First-principles data

DFT (r2SCAN) gives Ca$_{4}$PuZr$_{3}$N$_{8}$ (R$\bar{3}$m) a magnitude of the Pu spin magnetic moment with spin-orbit coupling of 3.36 μB and a total spin moment M$_{spin}$ with spin–orbit coupling (SOC) of 3.83 μB per formula unit.
DFT (r2SCAN) gives Na$_{2}$WTe$_{4}$O$_{12}$ (C2/c) a number of 2p electrons per oxygen atom in filled states of 5.0 and a normalized first moment of the occupied O 2p projected density of states about the VBM of -2.73 eV.
DFT (r2SCAN) gives PtCu$_{4}$Zn$_{3}$ (Pmma) a mean Bader charge on platinum atoms of -0.89 e, a mean Bader charge on copper atoms of 0.02 e and a mean Bader charge on zinc atoms of 0.27 e.
DFT (r2SCAN) predicts that SnNb$_{3}$S$_{6}$ (P6$_{3}$/mcm) has an interband part of Im ε(ω) at a photon energy of 3 eV of 11 and an interband part of Im ε(ω) at a photon energy of 5 eV of 14.
DFT (r2SCAN) gives La2NbPt3Si4 (P-4m2) an enthalpy of formation of -1.1 eV/atom.
r²SCAN+U gives NaSc2UO6 (R3) a V/N of 13 Å^3/atom.
DFT (r2SCAN) predicts that CaNi$_{4}$SbAs$_{2}$ (P4/mmm) has an average QTAIM atomic volume of Ca of 13.1 Å³, an average QTAIM atomic volume of Ni of 13.8 Å³, an average QTAIM atomic volume of Sb of 20.0 Å³ and an average QTAIM atomic volume of As of 20.6 Å³.
r²SCAN+rVV10 predicts that CsTl2CuCl5 (I4/mcm) has an enthalpy of formation of -1.3 eV/atom.
r²SCAN+rVV10 predicts that Cs$_{2}$SrHgCl$_{6}$ (Fm$\bar{3}$m) has a number of 5p electrons per cesium atom in filled states of 6.0, a normalized first moment of the occupied Cs 5p projected density of states about the VBM of -6.29 eV, a number of 5d electrons per mercury atom in filled states of 10, a normalized first moment of the occupied Hg 5d projected density of states about the VBM of -4.93 eV, a number of 3p electrons per chlorine atom in filled states of 5.7 and a normalized first moment of the occupied Cl 3p projected density of states about the VBM of -1.19 eV.
DFT (r2SCAN) gives Zr$_{6}$NiSn$_{2}$ (P$\bar{6}$2m) an enthalpy of formation of -0.5 eV/atom.
r²SCAN shifted to the HSE06 gap predicts that NaNbO3 (Pmc21) has a static refractive index n(0) of 2.14, a high-frequency dielectric constant of 4.59, a RI at 589 nm of 2.22, a zero-frequency electronic birefringence Δn(0) of 0.069, an optical birefringence at 589 nm of 0.084 and a V$_{d}$ of 21.
DFT (r2SCAN) gives YScPd$_{2}$Bi$_{2}$ (Pm) a number of 4d electrons per yttrium atom in filled states of 2.0, a normalized first moment of the occupied Y 4d projected density of states about the VBM of -2.90 eV, a number of 3d electrons per scandium atom in filled states of 1.7, a normalized first moment of the occupied Sc 3d projected density of states about the VBM of -2.43 eV, a number of 4d electrons per palladium atom in filled states of 9.3 and a normalized first moment of the occupied Pd 4d projected density of states about the VBM of -3.91 eV.
DFT (r2SCAN) predicts that CaPt4Sn (F-43m) has an interband part of Im ε(ω) at a photon energy of 3 eV of 14 and an interband part of Im ε(ω) at a photon energy of 5 eV of 9.6.
r²SCAN+U shifted to the HSE06 gap predicts that Cs2UI2Cl4 (I4/mmm) has an ordinary index n$_{o}$ at 589 nm (E ⊥ c) of 1.77 and a n (E ∥ c, λ = 589 nm) of 1.83.
r²SCAN+rVV10 predicts that Ca$_{2}$AcPaP$_{4}$ (P2/m) has a m*$_{h}$ (13° off [101]) of 0.26 m_e, a b-axis hole mass m$_{h}$,b of 1.0 m_e and a m*$_{h}$ (15° off [10$\bar{1}$]) of 1.3 m_e.
DFT (r2SCAN) gives ScNi$_{3}$Ge$_{2}$ (P6/mmm) an interband part of Im ε(ω) at a photon energy of 0.5 eV of 28, an interband part of Im ε(ω) at a photon energy of 0.75 eV of 37, an interband part of Im ε(ω) at a photon energy of 1 eV of 28, an interband part of Im ε(ω) at a photon energy of 1.25 eV of 19, an interband part of Im ε(ω) at a photon energy of 1.5 eV of 19 and an interband part of Im ε(ω) at a photon energy of 2 eV of 14.
r²SCAN+rVV10 gives FeIn$_{2}$Te$_{4}$ (I$\bar{4}$2m) an enthalpy of formation of -0.3 eV/atom.
DFT (r2SCAN) gives La2AgAuZn4 (Amm2) a reflectance at 450 nm of 54 %, a reflectance at 550 nm of 62 %, a reflectance at 633 nm of 59 % and a reflectance at 650 nm of 58 %.
DFT (r2SCAN) gives calcium titanate-type magnesium aluminum oxide a m*$_{DOS}$ (electrons) of 0.38 m_e, a conduction band effective density of states N$_{c}$ at room temperature of 6e+18 cm^-3, a gap to the next-higher conduction band of 1.87 eV, a hole effective mass of 1.9 m_e, a hole density-of-states effective mass of 4.2 m_e and an effective density of states for holes at room temperature of 2.1e+20 cm^-3.
r²SCAN+U+rVV10 gives K3Mo2Cl9 (P63/m) a m*$_{DOS}$ (electrons) of 5.0 m_e, a conduction band effective density of states N$_{c}$ at room temperature of 2.8e+20 cm^-3, an E(next same-spin CB) − E(lowest CB) of 0.00 eV, a hole effective mass of 7.1 m_e, a hole density-of-states effective mass of 12 m_e and an effective density of states for holes at room temperature of 1.1e+21 cm^-3.
DFT (r2SCAN) predicts that Co$_{3}$Ga$_{7}$ (Im$\bar{3}$m) has an enthalpy of formation of -0.1 eV/atom.
DFT (r2SCAN) predicts that Ca2Cu5Ga5 (Pmmm) has a hyperbolic bandwidth of 0.00 eV and a mean imaginary part of the interband dielectric function from 800 to 2500 nm of 41.
r²SCAN+rVV10 shifted to the HSE06 gap gives C$_{6}$H$_{16}$N$_{2}$S$_{4}$W (P$\bar{1}$) an energy at which direct absorption first reaches 1 per micrometre of 3.31 eV, a calculated absorption onset relative to the band gap of 0.14 eV, an energy at which direct absorption first reaches 10 per micrometre of 3.37 eV, an α$_{dir}$(589 nm) of 0.00 per μm and an ideal solar cell efficiency for a 0.5 μm thick absorber with direct absorption only of 2.3 %.
DFT (r2SCAN) predicts that beta′-Mg$_{9}$Si$_{5}$ has a calculated minimum vertical gap between the valence and conduction bands of 0.30 eV.
DFT (r2SCAN) predicts that Ti$_{2}$TaNb$_{8}$ (C2/m) has a V$_{zz}$(Ti) of 0.43 ×10²¹ V/m², a titanium electric field gradient (EFG) asymmetry parameter of 0.32, an unsigned quadrupole coupling constant (QCC) of Ti of 2.56 MHz, a highest NQR transition frequency for Ti of 0.542 MHz, a V$_{zz}$(Ta) of 2.31 ×10²¹ V/m² and a tantalum electric field gradient (EFG) asymmetry parameter of 0.52.
DFT (r2SCAN) gives Ca$_{3}$GeS$_{4}$ (Pmm2) a Pugh's ductility index (B/G) of 1.55, a longitudinal wave velocity of 6.06 km s⁻¹, a shear sound velocity of 3.57 km s⁻¹, a mean acoustic wave velocity of 3.95 km s⁻¹, a T$_{Debye}$ of 416 K and a κ$_{min}$ of 0.92 W m-1 K-1.
r²SCAN+rVV10 predicts that CsGd$_{3}$CCl$_{6}$ (C2/m) has a closest C–C contact distance of 1.43 Å, a first-neighbor distance r(Gd–C) of 2.21 Å, a first-neighbor distance r(Gd–Cl) of 2.73 Å and a first-neighbor distance r(Cs–Cl) of 3.46 Å.
DFT (r2SCAN) predicts that UVC2 (Pnma) has a plasma frequency of 1.97 eV, a root mean square (RMS) electron velocity on the Fermi surface of 1.49 ×10⁵ m/s, a product of electrical resistivity ρ and carrier mean free path λ of 20.4 ×10⁻¹⁶ Ω m², a plasma frequency along the direction where it is lowest of 1.87 eV, a maximum plasma energy ħω_p of 2.12 eV and a product of resistivity and electron mean free path along the most favourable axis of 18.6 ×10⁻¹⁶ Ω m².
r²SCAN+rVV10 predicts that LiPaSnS4 (Imma) has an enthalpy of formation of -1.3 eV/atom.
r²SCAN+U predicts that KNpGeBr$_{6}$ (P$\bar{3}$1c) has a μ$_{0M}$ of 0.14 T.
hybrid DFT (HSE06) gives Tl$_{2}$CaF$_{8}$ (C2/m) a calculated minimum vertical gap between the valence and conduction bands of 4.91 eV, a calculated band gap with SOC of 4.83 eV and a calculated spin-orbit-corrected direct band-gap energy of 4.90 eV.
r²SCAN+rVV10 gives C6H6N4O4 (P-1) a number of 2p electrons per carbon atom in filled states of 2.5, a normalized first moment of the occupied C 2p projected density of states about the VBM of -5.47 eV, a number of 1s electrons per hydrogen atom in filled states of 0.5, a normalized first moment of the occupied H 1s projected density of states about the VBM of -7.16 eV, a number of 2p electrons per oxygen atom in filled states of 4.4 and a normalized first moment of the occupied O 2p projected density of states about the VBM of -3.90 eV.